Calculated properties

bare Pt(111), ordered monolayer of the thiol C12H23F3S (R-SH → RS* + ½ H2, R = 12,12,12-trifluorododecyl)
functional: optB88-vdW on rev-vdW-DF2 geometries
remark: this kind of calculation missed its lab check
coverage Γ of lowest E per molecule (tested at 3.75, 4.28 and 5): 3.75 molecules/nm²

clean (100) facet of ZrN, ordered monolayer of the carboxylic acid C13H26O2 (R-COOH → RCOO* + ½ H2, R = dodecyl)
functional: optB88-vdW on rev-vdW-DF2 geometries
remark: this kind of calculation missed its lab check
coverage Γ of lowest E per molecule (tested at 3.18, 3.82 and 4.77): 3.82 molecules/nm²

bare Ag(111), ordered monolayer of the phosphonic acid C12H24F3O3P (R-PO(OH)2 → RPO3H* + ½ H2, R = 12,12,12-trifluorododecyl)
functional: BEEF-vdW on rev-vdW-DF2 geometries
remark: this kind of calculation missed its lab check
coverage Γ of lowest E per molecule (tested at 3.47, 3.97 and 4.63): 3.47 molecules/nm²

bare rutile SnO2(110), ordered monolayer of the sulfonic acid C6H6O3S (R-SO3H → RSO3* + H*, R = phenyl, H* on a surface anion)
functional: optB88-vdW on rev-vdW-DF2 geometries
remark: this kind of calculation missed its lab check; sensitive to the slab's thickness; at one density or more, not every molecule is bonded to the surface
coverage Γ of lowest E per molecule (tested at 2.33, 3.11 and 4.66): 2.33 molecules/nm²

(0001) face of bare titanium, ordered monolayer of the thiol C10H5F17S (R-SH → RS* + ½ H2, R = 1H,1H,2H,2H-perfluorodecyl)
functional: BEEF-vdW on rev-vdW-DF2 geometries
remark: this kind of calculation missed its lab check; r2SCAN+rVV10's magnetism here may be an artefact; at one density or more, without spin, though the layer may be magnetic
coverage Γ of lowest E per molecule (tested at 2.25, 2.69 and 3.37): 2.25 molecules/nm²

(111) face of bare rhodium, ordered monolayer of the alkyne C20H38 (R-C≡CH → RCC* + ½ H2, R = octadecyl)
functional: r2SCAN+rVV10 on rev-vdW-DF2 geometries
remark: this kind of calculation missed its lab check
coverage Γ of lowest E per molecule (tested at 4.02, 4.6 and 5.36): 4.02 molecules/nm²

bare tetragonal SrTiO3(001), TiO2-ended, ordered monolayer of the alcohol C8H18O (R-OH → RO* + H*, R = octyl, H* on a surface anion)
functional: rev-vdW-DF2
remark: this kind of calculation missed its lab check
most favorable packing density by energy per molecule (3.3 or 4.95): 3.30 molecules/nm²

bare AlN(10-10), ordered monolayer of the alcohol C4H10O (R-OH → RO* + H*, R = butyl, H* on a surface anion)
functional: optB88-vdW on rev-vdW-DF2 geometries
remark: this kind of calculation missed its lab check
coverage Γ of lowest E per molecule (tested at 2.59, 3.24 and 4.32): 3.24 molecules/nm²